| Crystal | Space group | Case | Method | Remark | Result |
|---|---|---|---|---|---|
| F⁻-induced Si–N bond scission in the SiCN model cluster SiF3-N(CH3)2 in water | - | 3 further explicit waters, etchant at 1 mol/L, associative path | LC-ωPBE-D3(BJ)/SMD//B3LYP-D4 | this method missed its lab check; the change with temperature is unreliable; rough, as its top isn't a saddle; ωB97M-V's Si-N barriers are far below those from measured etch rates | log10 of the Eyring rate per bond in s⁻¹ (80 °C, 1 mol/L of etchant) 5.1 |
| zinc blende ZnSe | - | phosphorus-for-selenium substitution (P_Se), charge -1, Td symmetry | r2SCAN | - | mean distance from P to 4 Zn neighbours (for the defect's P, 64-site cell, one k-point) 2.286 Å; net spin moment 0 μB |
| SiCl3F adsorbed on Co/Si-terminated CoSi2(110) | - | - | r2SCAN+rVV10//rev-vdW-DF2 | the same calculation in rev-vdW-DF2 missed its lab check on binding energies | harmonic free energy of adsorption at 10 Pa (200 °C) 0.72 eV; harmonic free energy of adsorption at 10 Pa (300 °C) 0.96 eV; harmonic free energy of adsorption at 10 Pa (400 °C) 1.19 eV |
| adsorbed H2 on Mo(321) with preadsorbed O at 10.8 atoms/nm² | - | 1.11 nm² cell | rev-vdW-DF2 | this method missed its lab check on clean surfaces | adsorption energy (negative if bound) -0.53 eV |
| C_Si–F complex near the interface between SiO2 and the polar faces of 4H-SiC | - | 3.2 Å into the 4H-SiC from interface 1, the Si face, (0001), of 4H-SiC against SiO2 | HISS | one site in one model; its depth differs with its charge; not checked against measurements | binding energy (positive if bound) relative to a free F atom (charge +1 before and after) 2.89 eV; binding energy (positive if bound) relative to a free F atom (charge 0 before and after) 0.86 eV; binding energy (positive if bound) relative to a free F atom (charge -1 before and after) 1.46 eV; binding energy (positive if bound) relative to a free F atom (Fermi level at mid-gap of 4H-SiC) 1.02 eV; binding energy (positive if bound) relative to a free F atom (Fermi level at the CBM of 4H-SiC) 1.37 eV |
| pristine (111) facet of Ir | - | ordered monolayer of the phosphonic acid C12H27O3P (R-PO(OH)2 → RPO3* + H2, R = dodecyl), 3.93 molecules per nm², 1 per cell | BEEF-vdW on rev-vdW-DF2 geometries | not checked against measurements; a thicker slab probably binds a little more strongly | reaction energy per molecule (from the uncoated surface and the gas, negative if favourable) -1.15 eV |
| dissociation of adsorbed SiCl4 into adsorbed SiCl3 and adsorbed Cl on the Si-terminated (111) surface of NiSi2 precovered with 8.7 Cl per nm² | - | 1.15 nm² cell | optB88-vdW//rev-vdW-DF2 | the same calculation in rev-vdW-DF2 missed its lab check on clean surfaces' barriers; the barrier may be too high, as the path starts above the reactants' lowest state; the surface itself rearranges; the layer rearranges into a higher form than its reference, and a lower one may exist; the barrier may be too low, as DFT didn't follow the whole path | energy of the transition state relative to the gas-phase reactant 2.43 eV |
| AlCl2F* → AlCl2* + F* step on Al-terminated D0₂₃-ZrAl3(110) | - | - | r2SCAN+rVV10//rev-vdW-DF2 | the same calculation in rev-vdW-DF2 missed its lab check | activation barrier from the adsorbed reactant 0.61 eV; energy of the transition state relative to the gas-phase reactant -1.86 eV |
| w-GaN:Lu with Lu at 33.3% of cation sites | - | (0001) film at +2% biaxial strain, one quasi-random Ga32Lu16N48 cell | r2SCAN+rVV10 | - | mean Born effective charge of Ga (perpendicular to c) 2.75 e; mean Born effective charge of Ga (along c) 2.81 e; mean Born effective charge of Lu (perpendicular to c) 2.83 e; mean Born effective charge of Lu (along c) 3.32 e; mean Born effective charge of N (perpendicular to c) -2.77 e; mean Born effective charge of N (along c) -2.98 e |
| Ir_Al in RuAl(100) (Al termination, depth 5.8 Å) | - | - | rev-vdW-DF2 | - | height of Ir above the clean surface's top atoms -5.77 Å; displacement of Ir from the lattice site 0.02 Å; distance from Ir to the nearest Ru 2.60 Å; distance from Ir to the nearest Al 2.97 Å; Bader charge of Ir -0.47 e; largest displacement of a host atom 0.06 Å |
| amorphous Ga-Zn-O with Ga:Zn = 1:1 | - | Zn atom (bonded to 4 O; 2.43 Å from the defect) at interstitial H (charge -1; as a hydroxyl; nearest metals Zn at 2.4 Å, Ga at 2.5 Å, Ga at 2.6 Å, Zn at 2.7 Å and Ga at 3.0 Å) | r2SCAN | not checked against measurements; a learned potential made the glass; metals trap two of the electrons; includes a lasting rearrangement of the glass; without the cell's charged background, about 0.2 eV higher per unit of positive charge; with the core hole its sign may differ | initial-state Zn 1s binding-energy shift (relative to its element's mean in the defect-free film) -0.01 eV; initial-state Zn 1s binding-energy shift (relative to the same atom without the defect) 0.01 eV |
| amorphous In-Zn-O with In:Zn = 1:3 | - | O atom (bonded to 1 In and 3 Zn; 2.97 Å from the defect) at an O vacancy (charge 0; the missing O was bonded to 1 In and 3 Zn; nearest metals In at 1.7 Å, Zn at 1.8 Å, Zn at 2.1 Å, Zn at 2.5 Å and In at 3.3 Å) | r2SCAN | not checked against measurements; a learned potential made the glass; it may ionize in a larger cell; with the core hole its sign may differ | initial-state O 1s binding-energy shift (relative to its element's mean in the defect-free film) 0.16 eV; initial-state O 1s binding-energy shift (relative to the same atom without the defect) 0.24 eV |
| MgCl2(10-14) | - | ligand transfer Cl* + SiI(CH3)3 → I* + SiCl(CH3)3, which hands I to a top Mg atom (originally bonded to 5 Cl), 1.56 nm² cell | RPBE//r2SCAN+rVV10 | r2SCAN+rVV10 missed its lab check on barriers; includes a rearrangement after desorption | overall barrier (largest rise from any state to a later one, desorption included) 1.49 eV |
| amorphous HfF4 | - | reaction Hf(NMe2)2* + F* + HNMe2(g) → Hf(NMe2)3* + HF(g) at a top Hf atom (originally bonded to 6 F), 1.39 nm² cell | HSE06-D3(BJ)//r2SCAN+rVV10 | not checked against measurements; a state may be metastable; one site of one small amorphous model | reaction energy of the ligand's uptake 1.13 eV |
| amorphous In-Ga-O with In:Ga = 1:5 | - | O atom (neighbours Ga at 1.83 Å (which has 4 O), Ga at 1.90 Å (5 O), In at 2.11 Å (6 O)), defect-free, quenched sample 5, 1 eV broadening, energy scale calibrated to ZnO's measured peak | r2SCAN with half a core hole | not checked against measurements; a learned potential made the glass | peak cross-section of the O K-edge absorption (1st of 3 peaks) 0.88 Mb; peak cross-section of the O K-edge absorption (2nd of 3 peaks) 1.06 Mb; peak cross-section of the O K-edge absorption (3rd of 3 peaks) 0.55 Mb |
| GaN:Sb (P6_3mc, N_Sb = 6.1×10²⁰ cm⁻³, substitutional on 1.39% of the N sublattice) | - | periodic array of neutral dopants, at the undoped r2SCAN lattice, no spin-orbit coupling | TASK on r2SCAN geometries | not checked against measurements | shift of the valence band edge on doping (aligned at the host's cores) -0.106 eV; spectral weight kept by the valence band edge 82 %; share of the valence band edge on Sb 1.6 %; shift of the conduction band edge on doping (aligned at the host's cores) 0.021 eV; spectral weight kept by the conduction band edge 96 %; share of the conduction band edge on Sb 0.5 % |
| zircon (ZrSiO4) | - | V_O-mediated N_O diffusion, path: the lowest for long-range travel, charge -1 | r2SCAN | a rival form or path lies close; not checked against measurements | migration barrier at a hydrostatic volume change of -1.5% 3.934 eV; migration barrier at a hydrostatic volume change of +1.5% 3.532 eV; migration barrier at -2% biaxial strain in the (001) plane 3.931 eV; migration barrier at +2% biaxial strain in the (001) plane 3.525 eV; migration barrier at -1% strain under uniaxial stress along [100] in the most favourable orientation 3.783 eV; migration barrier at +1% strain under uniaxial stress along [100] in the most favourable orientation 3.672 eV |
| zinc-blende GaP | F-43m | As on Ga's site, in its lowest form at each charge | DD-r2SCAN | not checked against measurements | relaxation volume (charge +1, Fermi level at the valence band top) 6.4 Å³; relaxation volume (charge +1, Fermi level at the conduction band bottom) 3.5 Å³; slope of the formation energy with tensile biaxial strain in the (001) plane (charge +1, Fermi level at the valence band top) -41 meV/%; slope of the formation energy with tensile strain under uniaxial stress along [110] (charge +1, Fermi level at the valence band top) -20 meV/% |
| fluorinated monoclinic HfO2(001), with 7.6 bridging F per nm² | - | O atom (bonded to H and C; donating an H bond to O) of intact adsorbed acetic acid, coverage 0.95 per nm² | HSE06 ΔSCF on r2SCAN+rVV10 geometries | not checked against measurements; one of several forms of this termination; the surface is metastable, as it has a lower form | core-level O 1s binding-energy shift (relative to O bonded to H and C in gaseous AcOH) -0.84 eV |
| 2H-WS2 (space group P63/mmc) with Sn replacing 4.17% of the W atoms (7.7×10²⁰ cm⁻³) | - | bulk layered crystal, periodic array of neutral dopants, at the undoped r2SCAN+rVV10 lattice, no spin-orbit coupling | TASK on r2SCAN+rVV10 geometries | not checked against measurements; its carriers are neither clearly free nor bound | shift of the conduction band edge on doping (aligned at the host's cores) 0.020 eV; spectral weight kept by the conduction band edge 90 %; share of the conduction band edge on Sn 2.0 % |
| reaction Rh(MeCp)(chd)* → Rh(MeCp)* + chd* on Rh(111) precovered with 10.2 H per nm² | - | 1.57 nm² cell, chd: 1,3-cyclohexadiene | harmonic transition-state theory on r2SCAN+rVV10//rev-vdW-DF2 | the same calculation in rev-vdW-DF2 missed its lab check on clean surfaces' barriers; any barrier to entering the layer is left out; the saddle is mainly another motion than the bond's breaking; the slab's lower magnetic state isn't used; may be too fast, as any rise to the separated fragments isn't counted | log10 of the reaction probability per collision from the gas (300 °C, if the layer doesn't block it) -3.6 |
| a-MgAl2O4 | - | one He atom, at one cell's bottleneck, in a ring of 4 Al and 4 O atoms, centred 1.67 Å from the nearest atom of the undisturbed glass, closest contact He to Al 2.00 Å | rev-vdW-DF2 on r2SCAN+rVV10 geometries | not checked against measurements; a learned potential made the glass; bonds of the glass change | barrier to permeation (highest point of the easiest path through the glass, relative to the free gas) 1.85 eV; barrier to diffusion (highest point of the easiest path through the glass, relative to the lowest site) 1.56 eV |
| TaN | P-62m | ε-phase structure, in shear on (01-10) along [0001], other stresses relaxed | r2SCAN | past the first instability in r2SCAN | volume change (at 21% shear strain) 3.3 %; volume change (at 24.5% shear strain) 4.3 %; volume change (at 28% shear strain) 5.3 %; volume change (at 31.5% shear strain) 6.1 % |
| Mg3CdTe4 | P-43m | Pd on Mg's site, an ordered alloy, with the pure elements as reservoirs | rev-vdW-DF2 with HSE06 band edges | not checked against measurements | formation energy with Fermi level in mid gap 2.92 eV; most stable charge with Fermi level in mid gap 0.00 e |
| sinoite (Si2N2O) | - | aluminum–oxygen defect pair (Al_Si–O_N), charge +1, spin 1/2, about C1 symmetry, nucleus: N with 2 Si at 1.70 to 1.71 Å and 1 Al at 1.78 Å, 2.87 Å from the atom with the most spin | HSE06 | - | principal ¹⁴N hyperfine value (smallest in size) 2.97 MHz; principal ¹⁴N hyperfine value (middle in size) 3.14 MHz; principal ¹⁴N hyperfine value (largest in size) 12.3 MHz; core-polarization part of the isotropic ¹⁴N hyperfine coupling -2.94 MHz |
| AlN(10-10) (clean surface) | - | surface N atom (bonded to 4 Al; 0.1 Å below the adsorbate-free surface's top heavy atom; one of 2 alike) beside reacted hexafluorobutadiene (split into 3 × F (on Al) and C4F3 (on Al and N)), coverage 1.08 per nm² | PBEsol ΔSCF on r2SCAN+rVV10 geometries | its lab check passed, but had no case like this; other products may be lower | core-level N 1s binding energy (from the vacuum level of the adsorbate-free surface, calibrated to one measured line) 401.02 eV; core-level N 1s binding-energy shift (relative to the substrate's own line) -0.33 eV |
| H-saturated Si(100)-2×1 (two H per dimer, one on each Si) | - | reaction Si-H* + Ga(NMe2)3 → Si-Ga(NMe2)2* + HNMe2 (ligand exchange on a hydrogen-ended surface), 1.18 nm² cell | r2SCAN+rVV10 | not checked against measurements | activation barrier (from the adsorbed state) 0.67 eV; transition-state energy (relative to the separated reactants) -0.02 eV; reverse barrier (from the adsorbed products) 1.70 eV; overall barrier (largest rise from any state to a later one, desorption included) 0.97 eV |
| perovskite BaTiO3:Zn,Nb (1 Zn_Ti + 2 Nb_Ti per 8 f.u.) | - | lowest arrangement found, stress-free, space group Cm, pseudocubic axes a ≤ b ≤ c | r2SCAN+rVV10 | not checked against measurements; includes local shifts around the defects | mean polar displacement of Ti along a 0.067 Å; mean polar displacement of Ti along b 0.116 Å; mean polar displacement of Ti along c 0.116 Å |
| CaSi | Cmcm | antisite disorder, long-range order parameter 0.75, where 1 is ordered and 0 random | r2SCAN on PBEsol geometries | the lattice partly rebuilt itself on relaxing; a cell changed shape, which a film might not allow | rough share of the projected density of states at the Fermi level (on Ca) 61 %; rough share of the projected density of states at the Fermi level (on Si) 39 % |
| amorphous InGaZnO4 | - | reaction Ga-O + HCl → Ga-Cl + H-O of one molecule with one Ga-O bond, at one 1.87 Å bond picked as typical, with the attacked Ga bonded to 5 O, and the leaving O to 1 Ga, 2 Zn and 1 In at angles of 103°, 106° and 131° to the bond | r2SCAN on r2SCAN+rVV10 geometries | the same calculation in r2SCAN+rVV10 missed its lab check on reaction energies; a learned potential made the glass; other bonds change too; the search is unsure in glasses with a metal; the molecule falls apart with no barrier; the attacked bond doesn't fully break | reaction energy (from the free gas and the empty glass, negative if favourable) 1.91 eV |
| hydroxylated α-Al2O3(0001) surface with 15.3 bridging OH groups per nm² | - | band of the Ru-C stretch of C bonded to three C and Ru (mixed with the antisymmetric Ru-C stretch of CH bonded to two C and Ru; one mode per cell) at the reacting site after the step O-H* + Ru(EtCp)2 → O-Ru(EtCp)* + EtCpH, 1.4 nm² cell | r2SCAN+rVV10 | not checked against measurements; the product may have lower forms | infrared intensity (per cell, field normal to the surface) 0.1 km/mol |
| reaction MoOCl4(g) + 3 SiH3CH3(g) → MoSi2(s) + SiCl4(g) + CO(g) + 5 H2(g) + 2 CH4(g) | - | - | optB88-vdW//rev-vdW-DF2 | this method missed its lab check, putting depositions too far uphill | electronic reaction energy -1.57 eV; reaction free energy with each gas at 1 bar (200 °C) -4.37 eV; reaction free energy with each gas at 1 bar (300 °C) -4.88 eV; reaction free energy with each gas at 1 bar (400 °C) -5.40 eV |